| Crystal | Symmetry | Case | Theory | Remark | Result |
|---|---|---|---|---|---|
| HfZrO4 | Pc | C on O's site next to interstitial H, polar orthorhombic phase, Hf and Zr in alternate (001) planes, charge 0, spin 1/2, on the O site with 2 Hf and 1 Zr at a mean 2.11 Å, about C1 symmetry, nucleus: O with 2 Hf at 2.04 to 2.19 Å and 1 Zr at 2.14 Å, 2.63 Å from the atom with the most spin | HSE06 | this charge is never the stable one | isotropic hyperfine parameter a for ¹⁷O -20.9 MHz; ¹⁷O anisotropic hfi parameter (A∥ − a)/2 -8.58 MHz; nuclear quadrupole coupling constant of ¹⁷O 1.45 MHz; EFG asymmetry parameter η 0.46; ∫(ρ↑ − ρ↓) dV over the atom's Voronoi cell 0.052 electrons; PAW-sphere s spin population of the atom 0.003 electrons |
| bare TiN (100) substrate | - | surface Ti atom (bonded to 5 N, and to I of the adsorbate; 0.1 Å below the adsorbate-free surface's top heavy atom) beside intact adsorbed EtI, adsorption density 0.86 nm⁻² | r²SCAN ΔSCF on r²SCAN+rVV10 geometries | its lab check passed, but had no case like this | titanium 2p3/2 core-electron binding energy shift (ΔCEBE) from the same level in the substrate 0.09 eV; Ti 2p3/2 CLS in the initial-state approximation, relative to the substrate peak 0.18 eV; Ti 2p3/2 final-state shift vs. the substrate line -0.09 eV |
| the gas-phase silylation RhH(CO)4 + SiH4 → Rh(SiH3)(CO)4 + H2 | - | - | transition-state theory with Eckart tunneling on ωB97M-V//ωB97X-D3(BJ) | not checked against measurements | log₁₀[k$_{∞}$(100 °C)/(cm³ molec⁻¹ s⁻¹)] -44.6; log₁₀[k$_{∞}$(200 °C)/(cm³ molec⁻¹ s⁻¹)] -38.0; log₁₀[k$_{∞}$(300 °C)/(cm³ molec⁻¹ s⁻¹)] -33.6; log₁₀[k$_{∞}$(400 °C)/(cm³ molec⁻¹ s⁻¹)] -30.5 |
| amorphous In-Ga oxide (In:Ga = 1:2) | - | O atom (bonded to 1 In and 2 Ga; 3.18 Å from the defect) at an O vacancy (charge +2; the missing O was bonded to 4 Ga; nearest metals Ga at 2.1 Å, Ga at 2.1 Å, Ga at 2.1 Å, Ga at 2.2 Å and Ga at 3.3 Å) | HSE06 on r²SCAN geometries | such values missed their lab check; a learned potential made the glass | ¹⁷O quadrupolar coupling constant C_Q 5.91 MHz |
| elemental silicon | - | Ag interstitial, defects of charge +1 at 1 × 10²⁰ cm⁻³, no scattering by free electrons or holes | r²SCAN + T-matrix and Boltzmann transport | this method missed its lab check on dopants that give free carriers | lattice thermal conductivity at room temperature with defect scattering from force-constant changes only (defect mass neglected) 117 W/(m·K) |
| gallium mononitride | - | As-for-N substitution, charge +1, spin 1/2, about C1 symmetry, nucleus: Ga with 3 N at 1.92 to 1.93 Å and 1 As at 2.29 Å, 2.29 Å from the atom with the most spin | HSE06 | - | ⁶⁹Ga quadrupolar coupling constant C$_{Q}$ 18.6 MHz; EFG asymmetry parameter η 0.08; ∫(ρ↑ − ρ↓) dV over the atom's Voronoi cell -0.002 electrons; PAW-sphere s spin population of the atom -0.003 electrons; net p-electron spin within the atom's projector augmented-wave sphere -0.006 electrons; d-projected spin magnetization within the atom's PAW sphere 0.004 electrons |
| substitutional C on the Se site in freestanding GaSe monolayer | - | - | rev-vdW-DF2 | - | preferred charge state when the Fermi level lies at the middle of the band gap 0.00 e |
| H-terminated 4H-SiC(0001) (one H per surface Si atom) | - | band of the bend of SiH bonded to three C (8 modes per cell) at the reacting site before the step Si-H* + SiMe3(NMe2) → Si-SiMe3* + HNMe2, cell area 1.0 nm² | GGA-PBEsol | not checked against measurements | infrared band strength per cell for out-of-plane polarisation 0.0 km/mol |
| a free-standing (100) film of 6 cation layers cut from rutile (P42/mnm) TiO2 | - | 2×2 cell, with 3 HCl taken up on each face per 54 Å² cell | r²SCAN on r²SCAN+rVV10 geometries | not checked against measurements; sensitive to the arrangement of H | abs. face-to-face vacuum-level offset 0.07 eV |
| titanium disilicide | Fddd, no. 70 | B$_\text{i}$ migration | r²SCAN+rVV10 on rescaled r²SCAN geometries | not checked against measurements | 3D migration energy barrier E$_{m}$ without zero-point correction 2.03 eV; 3D diffusion barrier with r2SCAN zero-point correction 2.01 eV |
| beta-gallium sesquioxide | C2/m, no. 12 | C-for-O substitution next to a H interstitial, charge +3, at a 3-fold site of O, C1 but nearly Cs symmetry, atom: the defect's C, with 1 H, 2 O and 1 Ga as neighbours | r²SCAN | - | Einstein wavenumber ν̃_E in the stiffest direction with the remaining atoms held fixed 1101 cm^-1; single-atom vibrational frequency along the axis of intermediate stiffness with all other atoms frozen 869 cm^-1; lowest principal Einstein frequency of the atom with the rest of the lattice held fixed 697 cm^-1 |
| Heusler LuCu$_{2}$In | - | - | RPBE | not checked against measurements | resistivity–mean free path product, constant-λ approximation 13.8 ×10⁻¹⁶ Ω m² |
| SiF2CH3 adsorbed on Si-terminated NiSi2(111) | - | - | r²SCAN+rVV10//rev-vdW-DF2 | the same calculation in rev-vdW-DF2 missed its lab check | ΔE$_{form}$ (ref. CH$_{4}$(g), SiH$_{4}$(g), HF(g), H$_{2}$(g)) -3.26 eV |
| a-Al$_{2}$SiO$_{5}$ | - | reaction Si-O + H2O → Si-OH + H-O of one molecule with one Si-O bond, at one 1.66 Å bond picked as typical, with the attacked Si bonded to 4 O, and the leaving O to 1 Si and 2 Al at angles of 106° and 116° to the bond, at the transition state | r²SCAN+rVV10 | a learned potential made the glass; other bonds change too; the highest of 2 saddles; the attacked bond doesn't fully break; a higher saddle may lie on the way | interatomic distance from the attacked Si center to the leaving-group O 1.65 Å; distance between the attacked Si and the O of the molecule 2.54 Å; interatomic distance between the reacting molecule's O and the migrating H 2.15 Å; distance between the leaving-group oxygen and the transferring hydrogen 0.99 Å |
| the gas-phase dissociative ionization e⁻ + BH(NEtMe) → BH + NEtMe⁺ (rearranged) + 2 e⁻ | - | - | B2GP-PLYP-D3(BJ)//ωB97X-D3(BJ) | not checked against measurements | minimum energy thermochemically required for the reaction at 0 K 9.88 eV |
| amorphous HfO$_{2}$ surface with an OH density of 6.7 nm⁻² | - | reaction O-[C6H11]* + HfCp(NMe2)3 → O-Hf(C5H5)(NMe2)2* + [C6H11]NMe2 (HfCp(NMe2)3 = (cyclopentadienyl)tris(dimethylamido)hafnium) at a full inhibitor layer of 3-hexyne (bound by hexyne + H* → C6H11*; 2.5 per nm²), 1.19 nm² supercell | HSE06-D3(BJ)//r²SCAN+rVV10 | not checked against measurements; one patch of a glass that a learned potential made; the separated products may be too high | ΔE$_{r}$ for non-interacting reactants going to non-interacting products -0.23 eV |